{"compound": "W4Ga", "space_group": "R-3m, rhombohedral", "method": "r2SCAN", "formation energy [eV per atom]": 0.11}
{"compound": "KEuTa2O6", "space_group": "Fm-3m, cubic", "method": "r2SCAN", "magnetic moment [μB per atom]": 0.70}
{"compound": "K5NiOTe2", "space_group": "P21, monoclinic", "method": "r2SCAN", "magnetic moment [μB per atom]": 0.00}
{"compound": "RbTl3InF7", "space_group": "P1", "method": "an optimally tuned hybrid (PBE-based, with a spin-orbit correction)", "calculated excess of the least direct gap over the band gap, by the optimally tuned hybrid [eV]": 0.24}
{"compound": "C3O3N3Cl3", "space_group": "Pbcn, orthorhombic", "method": "r²SCAN+D4", "magnetic moment [μB per atom]": 0.00}
{"compound": "N4Te3", "space_group": "Fm-3m", "method": "r²SCAN+rVV10", "calculated least direct gap [eV]": 1.61}
{"compound": "K4TiSiP4", "space_group": "I222, orthorhombic", "method": "r2SCAN", "formation energy [eV per atom]": -0.73}
{"compound": "YCrTeO6", "space_group": "P-31c, trigonal", "method": "r²SCAN+U", "density [g/cm³]": 5.48, "energy above competing phases [meV/atom]": -15}